Li₂SnN₂ (space group P3̄m1, no. 164), uniaxial [0001] strain of +0.5% by DFT-PBEsol => avg. transverse strain εT -0.068 %
Mn3Co3Pt2 (space group P4mm), -2.4% uniaxial strain along [110] by DFT-PBE (remark: not the ground state) => avg. transverse strain εT 0.661 %
Hf₂NbO₆ (space group P3̄m1, no. 164), uniaxial [11̄00] strain of +0.75% by DFT-PBEsol => avg. transverse strain εT -0.290 %
SnPbSeTe (space group P4/mmm, no. 123), uniaxial [001] strain of +1.5% by DFT-r2SCAN => avg. transverse strain εT -0.104 %
Cu₂CdSnO₄ (space group P3̄m1, no. 164), uniaxial [11̄00] strain of -2% by DFT-PBEsol => avg. transverse strain εT 0.561 %
SnSi2Ge3 (space group P3m1), -0.5% uniaxial strain along [0001] by DFT (LDA) => avg. transverse strain εT 0.095 %
CsBrF6 (space group R-3), -0.75% uniaxial strain along [0001] by DFT-PBEsol => avg. transverse strain εT 0.278 %
Th2Zn17-type Th₂Co₁₇, uniaxial [112̄0] strain of -3% by DFT-PBEsol => avg. transverse strain εT 1.046 %
hafnium(IV) telluride (HfTe₂) (space group P3̄m1, no. 164), uniaxial [0001] strain of -1.2% by PBE+D3(BJ) => avg. transverse strain εT 0.178 %
D023 hafnium trialuminide, uniaxial [001] strain of -2% by DFT-PBEsol => avg. transverse strain εT 0.416 %
SnSi₅C₆ (space group P3m1, no. 156), uniaxial [0001] strain of +4.5% by DFT-PBEsol => avg. transverse strain εT -0.413 %
Ge₃Si₁₁ (space group R3m, no. 160), uniaxial [0001] strain of +0.5% by DFT-PBEsol => avg. transverse strain εT -0.085 %
Pb₃ZrNb₂O₉ (space group P4mm, no. 99), uniaxial [001] strain of +0.8% by DFT-PBEsol => avg. transverse strain εT -0.215 %
TiSn₃Se₈ (space group P3̄m1, no. 164), uniaxial [11̄00] strain of -1% by PBE+D3(BJ) => avg. transverse strain εT 0.325 %
delafossite copper indium oxide, uniaxial [0001] strain of -1% by DFT-PBE => avg. transverse strain εT 0.411 %
L10 NiCu, uniaxial [110] strain of +1% by DFT (LDA) => avg. transverse strain εT -0.404 %
Nb₂Si₃C₅ (space group R3m, no. 160), uniaxial [0001] strain of -1% by DFT-PBEsol => avg. transverse strain εT 0.228 %
Sr₂HfMnO₆ (space group P4/mmm, no. 123), uniaxial [001] strain of -2% by DFT-PBE (remark: not the ground state) => avg. transverse strain εT 0.422 %
Bi₂RuFeO₆ (space group R3, no. 146), uniaxial [0001] strain of +1.2% by DFT-PBEsol => avg. transverse strain εT -0.262 %
HfSeTe (space group P3m1), +3% uniaxial strain along [1-100] by PBE+D3(BJ) => avg. transverse strain εT -0.543 %
hexagonal La2O3 (space group P-3m1), +1% uniaxial strain along [0001] by DFT-PBE => avg. transverse strain εT -0.243 %
TiNiAl2 (space group I4/mmm), +3% uniaxial strain along [001] by DFT-PBE => avg. transverse strain εT -1.395 %
WMoSe3Te (space group P3m1), -3% uniaxial strain along [1-100] by PBE+D3(BJ) => avg. transverse strain εT 0.548 %
manganese(II) niobate (MnNb₂O₆) (space group P4₂/mnm, no. 136), uniaxial [110] strain of +1.6% by DFT-PBEsol => avg. transverse strain εT -0.225 %
ordered Si₀.₅Sn₀.₅ (space group P6₃mc, no. 186), uniaxial [11̄00] strain of -1% by DFT-PBEsol => avg. transverse strain εT 0.219 %
ordered Mg₀.₅Zn₀.₅O (space group P4/mmm, no. 123), uniaxial [110] strain of -1.5% by DFT-PBEsol => avg. transverse strain εT 0.483 %
rutile lead(IV) oxide, uniaxial [110] strain of +1.6% by DFT-PBE => avg. transverse strain εT -0.172 %
bismuth oxyselenide (Bi₂O₂Se) (space group I4/mmm, no. 139), uniaxial [001] strain of +1.5% by DFT-PBE => avg. transverse strain εT -0.264 %
ScAl₃O₆ (space group R3, no. 146), uniaxial [0001] strain of +3.6% by DFT-PBEsol => avg. transverse strain εT -0.670 %
Ni₂Cu₃ (space group I4/mmm, no. 139), uniaxial [110] strain of +1% by DFT-PBEsol => avg. transverse strain εT -0.395 %
YAgTe₂ (space group P4̄2₁m, no. 113), uniaxial [110] strain of -1% by DFT-PBEsol => avg. transverse strain εT 0.274 %
cuprous sulfide (Cu₂S) (space group P4₃2₁2, no. 96), uniaxial [110] strain of +1% by DFT-r2SCAN => avg. transverse strain εT -0.404 %